Simulation summary

## Gd7CoI12 [P1, No. 1]
r2SCAN+rVV10 results
magnetic moment: 1.05 μB/atom

## Ba2SnTeSe5 [Cmc2_1, No. 36]
r2SCAN+rVV10 results
electrons per atom (filled shells, Ba 5p): 6.0
band centre from the Fermi level (filled shells, Ba 5p): -13.33 eV
electrons per atom (filled shells, Sn 5s): 1.4
band centre from the Fermi level (filled shells, Sn 5s): -7.61 eV
electrons per atom (filled shells, Sn 5p): 2.1
electrons per atom (filled shells, Te 5s): 1.9

## TlAmS2 [R-3m, No. 166]
DFT-HSE06 results
computed band gap: 1.33 eV

## La(SeO3)Cl [Pnma]
DFT-r2SCAN results
mean Bader basin volume (La): 19.3 Å³
mean Bader basin volume (Se): 17.4 Å³
mean Bader basin volume (Cl): 36.9 Å³
mean Bader basin volume (O): 17.6 Å³

## Rb3Cd2MnCl9 [P-3m1, No. 164]
r2SCAN+U+rVV10 results
formation energy: -1.80 eV/atom

## Y2Se3 [C2/m, No. 12]
r2SCAN+rVV10 results
distance to the next valence band: 0.00 eV

## Ca2Ag3InGa4 [P-4m2, No. 115]
DFT-r2SCAN results
wavelength (dip in reflectance): 440 nm
reflectance (dip in reflectance): 48 %

## Ag2F5 [C2/m]
DFT-HSE06 results
computed band gap: 1.72 eV

## YRhNpO6 [P-31c, No. 163]
DFT-r2SCAN results
volume: 13.3 Å³/atom

## AcCoIrO6 [P312, No. 149]
r2SCAN+U results
nearest neighbours (Co–O): 1.90 Å
nearest neighbours (Ir–O): 1.93 Å
nearest neighbours (Ac–O): 2.51 Å

## mullite-type Bi2Fe2Ga2O9
DFT-HSE06 results
computed least direct gap: 3.18 eV
computed band gap with spin-orbit coupling: 3.15 eV

## V4WMo4 [I4/mmm]
DFT-r2SCAN results
shear modulus: 79.5 GPa
Young's modulus: 215 GPa
Poisson ratio: 0.35
density: 9.83 g/cm³
hydrostatic bulk modulus: 246 GPa
universal anisotropy index: 0.91

## Mn2Pd6Au [Fmmm, No. 69]
DFT-r2SCAN results
states at the Fermi level: 0.51 per eV per atom

## Ta3CrAl2C [Fd-3m, No. 227]
DFT-r2SCAN results
nearest neighbours (Ta–C): 2.21 Å
nearest neighbours (Cr–Al): 2.54 Å

## CaCd3Cl8 [R-3m, No. 166]
r2SCAN+rVV10 results
electron mass (in the ab plane): 0.39 m_e
electron mass (along c): 0.47 m_e

## Y5Al2Sb2 [Cmce, No. 64]
r2SCAN+rVV10 results
formation energy: -0.88 eV/atom

## Ca3Au7Sn3 [P6_3/m, No. 176]
DFT-r2SCAN results
plasma frequency: 3.86 eV
rms Fermi velocity: 5.59 ×10⁵ m/s
resistivity times mean free path: 20.7 ×10⁻¹⁶ Ω m²
lowest plasma frequency: 3.31 eV
highest plasma frequency: 4.11 eV
resistivity times mean free path along best axis: 19.0 ×10⁻¹⁶ Ω m²

## Sr2BiGaO5 [Cmc2_1, No. 36]
r2SCAN shifted to the HSE06 gap results
onset of direct absorption at 1 per μm: 3.33 eV
computed onset above band gap: 0.25 eV
onset of direct absorption at 10 per μm: 4.08 eV
direct absorption at 589 nm: 0.00 per μm
efficiency of an ideal solar cell 0.5 μm thick by direct absorption: 1.9 %

## AgMgSnSe4 [Imma, No. 74]
r2SCAN+rVV10 results
unscreened plasma energy of free electrons: 2.27 eV
least unscreened plasma energy over polarisations: 1.36 eV
lowest plasmon: 16.48 eV
sunlight absorbed by an opaque piece: 70 %
daylight through a 10 nm film: 71 %
width of hyperbolic range: 0.00 eV

## K2NaTiF6 [Immm, No. 71]
r2SCAN+U results
magnetisation: 0.080 T

## La3Cu2Zn3 [Cmcm, No. 63]
DFT-r2SCAN results
elastic constant (C44): 10.3 GPa
elastic constant (C55): 20.6 GPa
elastic constant (C66): 13.3 GPa

## VMo2B2 [P4/mbm, No. 127]
DFT-r2SCAN results
mean Bader basin volume (V): 9.3 Å³
mean Bader basin volume (Mo): 13.2 Å³
mean Bader basin volume (B): 9.1 Å³

## NbRuZn4 [F-43m, No. 216]
DFT-r2SCAN results
nearest neighbours (Zn–Zn): 2.44 Å
nearest neighbours (Nb–Zn): 2.87 Å
nearest neighbours (Ru–Zn): 2.87 Å

## Ba2Pd4Ge3Bi [P-4m2, No. 115]
DFT-r2SCAN results
absorption of a small sphere in water (400 to 700 nm): 29 μm²/μm³
absorption of a small sphere in water (700 to 1350 nm): 5.2 μm²/μm³

## Ca2EuI6 [C2/m, No. 12]
r2SCAN+rVV10 results
hole mass within layers: 17 m_e
hole density of states mass: 12 m_e
effective density of valence states at 300 K: 1e+21 per cm³
distance to the next valence band of its spin: 0.00 eV
distance to the valence top of the other spin: 2.55 eV

## Sc5In2Ga2 [Cmce, No. 64]
DFT-r2SCAN results
magnetisation: 0.030 T
spin polarisation at Fermi level: 22 %

## PbNpOsO6 [P-31c]
r2SCAN+U results
magnetic moment: 0.00 μB/atom

## Er5(BO3)2F9 [C2/c, No. 15]
DFT-r2SCAN results
volume: 11.0 Å³/atom

## CdO [Fm-3m, No. 225]
r2SCAN + SOC results
valence spin splitting: 0.00 meV
valence spin splitting coefficient α: 0.00 eV Å
conduction spin splitting: 0.00 meV
conduction spin splitting coefficient α: 0.00 eV Å

## ZnB3O4(OH)3 [P2_1/c, No. 14]
r2SCAN + SOC results
valence spin splitting: 0.00 meV
valence spin splitting coefficient α: 0.00 eV Å
conduction spin splitting: 0.00 meV
conduction spin splitting coefficient α: 0.00 eV Å

## MoIr2 [Cmcm]
DFT-r2SCAN results
electrons per atom (filled shells, Mo 4d): 5.2
band centre from the Fermi level (filled shells, Mo 4d): -3.11 eV
electrons per atom (filled shells, Ir 5d): 7.8
band centre from the Fermi level (filled shells, Ir 5d): -3.67 eV

## Sc3Ni7Zn2 [R-3m, No. 166]
DFT-r2SCAN results
width of hyperbolic range: 0.00 eV
mean interband ε2 from 800 to 2500 nm: 60